Task: estimate the optB88-vdW//r²SCAN+rVV10 result for the reaction [C11H19O2]* + Ru(tmm)(CO)3 → [C11H19O2]Ru(tmm)(CO)2* + CO (Ru(tmm)(CO)3 = tricarbonyl(trimethylenemethane)ruthenium) at a full inhibitor layer of 2,2,6,6-tetramethyl-3,5-heptanedione (enol) (bound by Hthd → C11H19O2* + ½ H2; 1.9 per nm²) on bare Ru(0001) (1.57 nm² cell) (remark: not checked against measurements; an unconfirmed saddle).
Answer: transition-state energy referenced to the reactants at infinite separation 1.22 eV and E$_{TS}$ − E$_{IS}$, with the adsorbed state as initial state (IS) 1.95 eV

Task: estimate the ωB97M-V//r²SCAN+rVV10 result for the reaction [C5H9O2]* + Ru(EtCp)2 → EtCp* + [C5H9O2]Ru(EtCp) (Ru(EtCp)2 = bis(ethylcyclopentadienyl)ruthenium) at a full inhibitor layer of pivalic acid (bound by tBuCOOH + OH* → C5H9O2* + H2O; 0.7 per nm²) on SiOCH model surface of methylated a-SiO$_{2}$ (2.8 Si-CH$_{3}$/nm², 1.4 OH/nm²) (1.45 nm² supercell) (remark: not checked against measurements; a higher saddle may lie on the way; from a constrained structure, not a true saddle; one patch of a glass that a learned potential made; the slab may have a lower form).
Answer: transition-state energy referenced to the reactants at infinite separation 3.58 eV and E$_{TS}$ − E$_{IS}$, with the adsorbed state as initial state (IS) 4.43 eV

Task: estimate the optB88-vdW//r²SCAN+rVV10 result for the reaction ZrCp(NMe2)3 → C11H22N3Zr* + H* (by C-H scission; ZrCp(NMe2)3 = (cyclopentadienyl)tris(dimethylamido)zirconium) on clean tungsten (110) surface (1.13 nm² supercell) (remark: r2SCAN+rVV10 missed its lab check on barriers; crowded by its periodic images).
Answer: transition-state energy referenced to the reactants at infinite separation -2.81 eV

Task: estimate the r²SCAN+rVV10 result for the reaction [CH3S]* + Mo(CO)6 → [CH3S]Mo(CO)5* + CO at a full inhibitor layer of methanethiol (bound by MeSH + OH* → CH3S* + H2O; 4.5 per nm²), less one molecule per cell, on a-Al$_{2}$O$_{3}$ (7.2 OH/nm²) (1.11 nm² supercell) (remark: not checked against measurements; an unconfirmed saddle; one patch of a glass that a learned potential made; the slab has a lower form).
Answer: transition-state energy referenced to the reactants at infinite separation 0.35 eV and E$_{TS}$ − E$_{IS}$, with the adsorbed state as initial state (IS) 1.07 eV

Task: estimate the ωB97M-V//r²SCAN+rVV10 result for the reaction N-H* + Ru(EtCp)2 → N-Ru(EtCp)* + EtCpH (Ru(EtCp)2 = bis(ethylcyclopentadienyl)ruthenium) at a full inhibitor layer of butanoic acid (bound by nPrCOOH + NH2* → C4H7O2* + NH3; 4.3 per nm²), less one molecule per cell, on amorphous Si$_{3}$N$_{4}$ film surface with NH$_{2}$ and NH site densities of 4.3 and 4.3 nm⁻², respectively (1.16 nm² supercell) (remark: not checked against measurements; an unconfirmed saddle; its edge-sharing tetrahedra may be unusually reactive; one patch of a glass that a learned potential made; the slab has a lower form).
Answer: transition-state energy referenced to the reactants at infinite separation 3.37 eV, E$_{TS}$ − E$_{IS}$, with the adsorbed state as initial state (IS) 4.30 eV and increase in TS energy caused by the inhibitor, relative to the uninhibited surface, each at its best site 1.39 eV

Q: What does ωB97M-V//r²SCAN+rVV10 give for the reaction O-H* + Hf(NMe2)4 → O-Hf(NMe2)3* + HNMe2 (Hf(NMe2)4 = tetrakis(dimethylamido)hafnium) at a full inhibitor layer of chlorotrimethylsilane (bound by SiMe3Cl + H* → SiC3H9* + HCl; 2.5 per nm²) on a-HfO$_{2}$ (6.7 OH/nm²) (1.19 nm² supercell) (remark: not checked against measurements; a surface atom is drawn up, over an unknown barrier; from a constrained structure, not a true saddle; one patch of a glass that a learned potential made; the true top may be higher)?
A: The transition-state energy referenced to the reactants at infinite separation is 0.59 eV, the E$_{TS}$ − E$_{IS}$, with the adsorbed state as initial state (IS) is 1.65 eV and the increase in TS energy caused by the inhibitor, relative to the uninhibited surface, each at its best site is 2.72 eV.

Task: estimate the rev-vdW-DF2//r²SCAN+rVV10 result for the reaction Hf(NMe2)4 → C8H23HfN4* + H* (by C-H scission; Hf(NMe2)4 = tetrakis(dimethylamido)hafnium) on model ruthenium native oxide, disordered RuO$_{2}$ on Ru(0001), OH density 3.8 per nm² (1.57 nm² supercell) (remark: r2SCAN+rVV10 missed its lab check on barriers; its electronic state is in doubt; one patch of a glass that a learned potential made).
Answer: transition-state energy referenced to the reactants at infinite separation -2.04 eV

Task: estimate the PBE0-D3(BJ) on r²SCAN+rVV10 geometries result for the reaction Si-H + H2O → Si-OH + H2 of one molecule with one Si-H bond in Si$_{52}$N$_{56}$H$_{16}$ supercell representing Si-rich amorphous SiN:H with 13 at% H (mean from a sample of 3 typical bonds) (remark: barely checked against measurements; the glass is a bond-switching model; probably about 0.2 eV too low, to judge by coupled cluster on molecules).
Answer: transition-state energy relative to the gas-phase molecule and pristine glass 1.41 eV and barrier height from the molecule's lowest-energy configuration adjacent to the bond 1.86 eV

Q: What does r²SCAN+rVV10 give for the reaction HfCl4 → HfCl3* + Cl* at a full inhibitor layer of pyridine (bound by pyridine → C5H4N* + ½ H2; 4.6 per nm²) on clean molybdenum (110) surface (1.54 nm² supercell) (remark: not checked against measurements)?
A: The transition-state energy referenced to the reactants at infinite separation is 0.65 eV, the E$_{TS}$ − E$_{IS}$, with the adsorbed state as initial state (IS) is 1.13 eV and the increase in TS energy caused by the inhibitor, relative to the uninhibited surface, each at its best site is 3.84 eV.

Task: estimate the r²SCAN+rVV10 result for the reaction O-H* + Hf(NMe2)4 → O-Hf(NMe2)3* + HNMe2 (Hf(NMe2)4 = tetrakis(dimethylamido)hafnium) at a full inhibitor layer of trimethoxy(propyl)silane (bound by Si(nPr)(OMe)3 + H* → SiC5H13O2* + CH4O; 2.0 per nm²), less one molecule per cell, on a-TiO$_{2}$ (4.1 OH/nm²) (1.46 nm² supercell) (remark: not checked against measurements; from a constrained structure, not a true saddle; one patch of a glass that a learned potential made).
Answer: transition-state energy referenced to the reactants at infinite separation -0.88 eV, E$_{TS}$ − E$_{IS}$, with the adsorbed state as initial state (IS) 0.04 eV and increase in TS energy caused by the inhibitor, relative to the uninhibited surface, each at its best site 1.31 eV

Q: What does rev-vdW-DF2//r²SCAN+rVV10 give for the reaction C6H6N* + H2 → aniline + H* at a full inhibitor layer of aniline (bound by aniline → C6H6N* + ½ H2; 2.0 per nm²) on bare Co(0001) (1.47 nm² cell) (remark: r2SCAN+rVV10 missed its lab check on layers' densities and losses)?
A: The transition-state energy referenced to the reactants at infinite separation is 0.34 eV, the largest barrier from a minimum on the path itself is 0.34 eV, the energy change of reaction from isolated reactants to adsorbed products is -0.77 eV, the ΔE, separated reactants → separated products is 0.56 eV and the product desorption energy is 1.32 eV.

Q: What does rev-vdW-DF2 on r²SCAN+rVV10 geometries give for the reaction Si-H + HCl → Si-Cl + H2 of one molecule with one Si-H bond in hydrogenated amorphous silicon carbonitride (SiCN:H) with 39% H (modelled as Si36N22C28H54) (at one 1.49 Å bond picked for a low transition state, with the attacked Si bonded to 1 H, 1 N and 2 C, and the leaving H to 1 Si) (remark: barely checked against measurements; the glass is a bond-switching model; probably about 0.2 eV too low, to judge by coupled cluster on molecules)?
A: The transition-state energy relative to the gas-phase molecule and pristine glass is 0.68 eV and the barrier height from the molecule's lowest-energy configuration adjacent to the bond is 1.06 eV.

Q: What does r²SCAN+rVV10 give for the reaction Ru(EtCp)(dmpd) → Ru(EtCp)* + dmpd* (Ru(EtCp)(dmpd) = (2,4-dimethylpentadienyl)(ethylcyclopentadienyl)ruthenium) at a full inhibitor layer of acetic acid (bound by AcOH → C2H3O2* + ½ H2; 5.6 per nm²) on TiN (100), bare (1.78 nm² supercell) (remark: not checked against measurements; from a constrained structure, not a true saddle)?
A: The transition-state energy referenced to the reactants at infinite separation is 6.57 eV and the increase in TS energy caused by the inhibitor, relative to the uninhibited surface, each at its best site is 6.49 eV.

Task: estimate the PBE0-D3(BJ) on r²SCAN+rVV10 geometries result for the reaction Si-OH + HF → Si-F + H2O of one molecule with one Si-OH bond in SiO$_{2}$ glass with six Si atoms per OH group (represented by Si$_{36}$O$_{75}$H$_{6}$) (at one 1.62 Å bond selected for a low transition-state energy, attacked Si coordinated by 4 O, leaving O by 1 H and 1 Si, Si–O–H angle 122°) (remark: barely checked against measurements; the glass is a bond-switching model; probably about 0.2 eV too low, to judge by coupled cluster on molecules; the highest of 2 saddles; counted from a lower form of the glass).
Answer: transition-state energy relative to the gas-phase molecule and pristine glass 0.54 eV

Task: estimate the r²SCAN+rVV10 result for the reaction Si-N + HF → Si-F + H-N of one molecule with one Si-N bond in amorphous Hf2Si2O5N2 (at one 1.7 Å bond picked as typical, with the attacked Si bonded to 2 O and 2 N, and the leaving N to 3 Si at angles of 122° and 123° to the bond) (remark: barely checked against measurements; a learned potential made the glass; probably about 0.2 eV too low, to judge by coupled cluster on molecules; the search is unsure in glasses with a metal; the attacked bond doesn't fully break; a higher saddle may lie on the way).
Answer: transition-state energy relative to the gas-phase molecule and pristine glass 0.89 eV

Task: estimate the rev-vdW-DF2//r²SCAN+rVV10 result for the reaction O-H* + HfCl4 → O-HfCl3* + HCl at a full inhibitor layer of butanal (bound by butanal + H* → C4H9O*; 3.0 per nm²) on hydroxylated ($\bar{1}$11) surface of monoclinic ZrO$_{2}$, with 4.5 bridging OH groups per nm² (1.33 nm² supercell) (remark: not checked against measurements; a lower path may exist; from a constrained structure, not a true saddle; the top may be a constrained point on the way into the layer).
Answer: transition-state energy referenced to the reactants at infinite separation 0.14 eV and increase in TS energy caused by the inhibitor, relative to the uninhibited surface, each at its best site 2.10 eV